Crystal	Symmetry	System	Theory	Remark	Result
SrNi2Si2N	I4/mmm	+1% uniaxial strain along [100]	HSE	-	calculated energy gap 0.00 eV
cubic LiTiPdIn	F-43m	-	GGA-PBEsol	-	effective mass of electrons 1.77 m_0
BaSrMgB2S6	Cm	-	r²SCAN	-	lattice constant a 11.30 Å; cell length b 6.404 Å; c-axis lattice parameter 7.578 Å; density ρ 3.190 g/cm³; mean nearest-neighbour distance 2.119 Å; conventional unit-cell parameter β 118.4 degrees
tetragonal AgTl2AsS2	I-4m2	under 1 GPa pressure	HSE	-	calculated energy gap 0.00 eV
trigonal KLuSe2	P-3m1	under biaxial strain of +1% in the (10-10) plane	GGA-PBEsol	-	lowest Γ-point phonon frequency excluding acoustic modes (imaginary reported as negative) 75.59 1/cm; orientationally averaged electronic relative permittivity εr,∞ 5.701; directionally averaged long-wavelength refractive index 2.388
cubic Ag7Sn	Fm-3m	-	r²SCAN	-	formation enthalpy 0.01 eV atom⁻¹
orthorhombic CoMn3B2	Fmm2	in the PdMn3B2 lattice	PBEsol+DMFT	-	calculated energy gap 0.00 eV
Ag2ZnSiS4	Pc	+3% biaxial strain in the (010) plane	LDA	-	energy difference ΔE with respect to the unstrained lattice 12.22 meV atom⁻¹; average in-plane stress (tensile positive) 3.283 GPa
hexagonal CaAgP	P6_3/mmc	-	HSE	-	calculated direct gap Eg,dir 0.928 eV
rhombohedral Na2TlInF6	R3	-	GGA-PBEsol	without LO-TO splitting	highest optical phonon frequency at Γ 456 1/cm
orthorhombic MgTiAu4	Cmmm	-	GGA-PBEsol	-	formation enthalpy -0.51 eV atom⁻¹
cubic Hf4Au4InGa3	P-43m	-	GGA-PBEsol	-	average volume per atom 20.3 Å3/atom
BeZnGe2Sb3P	P1	-	r²SCAN	-	harmonic mean of the directional hole effective masses 0.129 m_0
MgHgTe2	Pmn21	-	GGA-PBEsol	without LO-TO splitting	highest optical phonon frequency at Γ 261 1/cm
hexagonal Ni2SnSb	P-6m2	-	HSE	-	formation enthalpy -0.34 eV atom⁻¹
hexagonal Ti4ZnInC2	P-6m2	-	PET-OMAD-S (machine-learned potential)	-	average volume per atom 14.0 Å3/atom
ZrRu4Zn2Ge	P4/mmm	-	GGA-PBEsol	without LO-TO splitting	highest optical phonon frequency at Γ 264 1/cm
orthorhombic CsAg2F3	Immm	-	WC	-	lowest Γ-point phonon frequency excluding acoustic modes (imaginary reported as negative) 39.74 1/cm
YPb2BiO6	C2/m	-	SevenNet-0 (machine-learned potential)	-	B0 116 GPa
SrMg2P2	I4/mmm	-	GGA-PBEsol	doubtful	orientationally averaged electronic relative permittivity εr,∞ 9.496; directionally averaged long-wavelength refractive index 3.082
tetragonal ZnInGaS4	I-4	-	evGW@r2SCAN	-	calculated energy gap 3.68 eV
Pt2SeS	Fmmm	-0.75% uniaxial strain along [100]	PET-OMAD-S (machine-learned potential)	without LO-TO splitting	highest optical phonon frequency at Γ 396 1/cm
orthorhombic Sc6Li2CdGa3	Immm	-	GGA-PBEsol	-	polycrystalline P-wave velocity 5.411 km s⁻¹; polycrystalline shear wave velocity 3.161 km s⁻¹; ΘD (elastic) 391.4 K
trigonal BaBi2O6	P-31m	-	LDA	-	effective mass of electrons 0.43 m_0
tetragonal Zn2Ag2Al	I4/mmm	-	PET-MAD-S 1.6 (machine-learned potential)	-	formation enthalpy 0.00 eV atom⁻¹
triclinic MgIn2SeS3	P1	-	r2SCAN+D3(BJ)	-	harmonic mean of the directional hole effective masses 0.574 m_0
tetragonal Sr8CoIrAu2	I4/mmm	-	LDA	-	density of states N(E) averaged over approximately EF ± 0.4 eV 0.836 states/eV per atom
orthorhombic NbCoPd	Imm2	-	r²SCAN	-	average volume per atom 14.4 Å3/atom
Nb4N3	R-3m	-	PET-MAD-S 1.6 (machine-learned potential)	without LO-TO splitting	highest optical phonon frequency at Γ 487 1/cm
B2 RhAl	-	under uniaxial strain of +1% in the [110] direction	vdW-DF-cx	-	density of states N(E) averaged over approximately EF ± 0.2 eV 0.330 states/eV per atom; mean magnitude of the group velocity on the Fermi surface 5.084 10⁵ m/s; energy difference ΔE with respect to the unstrained lattice 1.066 meV atom⁻¹; uniaxial stress (tension positive) 2.519 GPa
Al2PSb	C2/m	-	PET-OMat-S (machine-learned potential)	-	lowest Γ-point phonon frequency excluding acoustic modes (imaginary reported as negative) 100.2 1/cm
AuGaSeTe	Cc	-	HSE	doubtful: it relaxed to a cell whose proportions differ from the given one's by over 8%	effective mass of electrons 0.12 m_0